Simulation summary

| compound | space group | system | functional | result |
|---|---|---|---|---|
| AgZnInTe3 | C2221 | (510) surface | r2SCAN+rVV10 | surface formation energy 0.5 J m-2 |
| tetragonal NaPN$_2$ | I-42d | temperature: 300, mass of: Na, mass: 6.9 | Boltzmann equation in PET-MAD, on a structure that the potential relaxed and DFT didn't, with Na's mass set to 6.9 | direction-averaged lattice thermal conductivity κ$_{lat}$ at room temperature from the phonon BTE with a machine learning potential and one element's atomic mass altered 22.83 W m-1 K-1; κ$_L$ along the highest-κ$_L$ direction with one element's mass modified (BTE, MLIP, 300 K) 25.37 W m-1 K-1; phonon thermal conductivity κ$_{ph}$ in the lowest-κ direction at room temperature, from the Boltzmann equation with an ML potential and a modified mass for one element 17.74 W m-1 K-1; ratio of κ$_{ph}$ along the most conductive direction to that along the least conductive at room temperature with one element assigned a different mass (Boltzmann transport, ML force field) 1.43; mean lattice thermal conductivity κ$_l$ at room temperature from Boltzmann transport using an ML potential, with all elements monoisotopic and one assigned a different mass 22.84 W m-1 K-1; mean relative phonon linewidth at room temperature (BTE, machine-learning potential, one element's mass changed) 1.05 % |
| ScPt8P2 | C2/m | - | DFT (r2SCAN) | bulk modulus B$_0$ 184 GPa |
| orthorhombic LiMgInO$_3$ | Imm2 | temperature: 300, mass of: In, mass: 24.0 | Boltzmann equation in r2SCAN, with In's mass set to 24 | wave-like tunneling fraction of the lattice thermal conductivity at room temperature from the Boltzmann transport equation in r2SCAN with the mass of one element altered 7.98 %; four-phonon scattering fraction for heat-carrying modes at room temperature from the Boltzmann transport equation with r2SCAN and an altered atomic mass for one element 18.7 %; phonon mean free path at 50% cumulative lattice thermal conductivity at room temperature (BTE, r2SCAN, one element's mass changed) 32.8 nm; lattice thermal conductivity along the a axis at room temperature from the Boltzmann transport equation in r2SCAN with the atomic mass of one element changed 10.89 W m-1 K-1; b-axis lattice thermal conductivity at room temperature (BTE, r2SCAN) with the atomic mass of one element changed 10.58 W m-1 K-1; c-axis lattice thermal conductivity at room temperature from the Boltzmann transport equation in r2SCAN with the atomic mass of one element altered 7.55 W m-1 K-1 |
| ZnSe2 | P-421m | - | r2SCAN+rVV10 | shear modulus 19 GPa; Young's modulus 46 GPa |
| orthorhombic SmPdH$_3$ | Cmcm | - | HSE06+D3 | V/N 10 A^3/atom |
| tetragonal PrCr$_2$Si$_2$C | P4/mmm | - | DFT (r2SCAN) | E$_{form}$ -0.4 eV atom⁻¹ |
| orthorhombic Ba$_3$P$_4$ | Fdd2 | - | DD-r2SCANH with spin-orbit coupling | DD-r²SCANH E$_g$(min. direct) − E$_g$(fundamental) 0.00 eV |
| cubic Sc$_3$MoO$_6$ | Ia-3 | - | hybrid DFT (HSE06) | E$_{form}$ -3.2 eV atom⁻¹ |
| Zr2NiAs | P21/m | (012) surface, no spin | r2SCAN+rVV10 | vacuum work function 3.8 eV |
| monoclinic Sc$_2$Zr$_3$C$_4$ | C2/m | - | r2SCAN, with independent particles | film k at 365 nm 1.74; index of refraction of the film at 365 nm 2.60 |
| YTa3O9 | P21/m | - | MS2 | magnetic moment per atom 0.0 Bohr magnetons per atom |
| tetragonal Pt$_2$Si | I4/mmm | wavelength: 633, thickness: 10 | r2SCAN, from the optical spectrum | Drude plasma energy ħω_p 7.42 eV |
| Cs2Sr(CO3)2 | R-3m | - | rev-vdW-DF2 | magnetic moment per atom 0.0 Bohr magnetons per atom |
| orthorhombic Ba$_4$Cu$_2$Sc$_2$O$_9$ | Fmmm | - | r2SCAN+U | theoretical band-gap energy 1.1 eV |
| chalcopyrite BeSiAs$_2$ | - | temperature: 300 | DFT (PBEsol) | c-axis lattice thermal conductivity at room temperature (BTE, PBEsol) 115.66 W m-1 K-1 |
| monoclinic Cu$_2$B$_2$TeS$_3$ | C2 | - | DFT (r2SCAN) | theoretical minimum direct energy gap 1.42 eV |
| orthorhombic PdP$_2$O$_6$ | Pmna | - | hybrid DFT (HSE06) | theoretical band-gap energy 4.0 eV |
| cubic VFe (221) surface | Pm-3m | - | DFT (r2SCAN) | surface formation energy 2.7 J m-2 |
| orthorhombic Tb$_4$O$_4$S$_3$ (101) surface | Amm2 | - | DFT (r2SCAN) | surface formation energy 1.0 J m-2 |
| rhombohedral KLaSe$_2$ | R-3m | - | DFT (r2SCAN) | density 4.30 g/cc; decomposition energy (negative if stable) -123 meV/atom; cohesive energy per atom 4.57 eV atom⁻¹ |
| monoclinic Nb$_2$Te$_2$S | P2$_1$/m | - | Eliashberg theory (on r2SCAN's linear response, with PBEsol's spin-orbit correction) | γ (r2SCAN, with SOC correction if any) 7.17 mJ/(mol K²); anisotropic Eliashberg T$_c$ (r2SCAN, with any spin-orbit correction) 3.2 K; EPC constant λ (r2SCAN, SOC-corrected where applicable) 0.64; isotropic Eliashberg T$_c$ (r2SCAN, SOC-corrected where applicable) 2.6 K; defect-free London length λ$_L$ calculated with r2SCAN, including the spin-orbit correction if any 139 nm; ξ$_0$ (clean limit, r2SCAN + any SOC correction) 91 nm |
| Mn3CrSe6 | R-3 | (0001) surface | DFT (r2SCAN) | surface formation energy 0.5 J m-2 |
| tetragonal TaSbO$_4$ | I4$_1$/amd | - | DD-r2SCANH with spin-orbit coupling | DD-r²SCANH E$_g$(min. direct) − E$_g$(fundamental) 0.59 eV |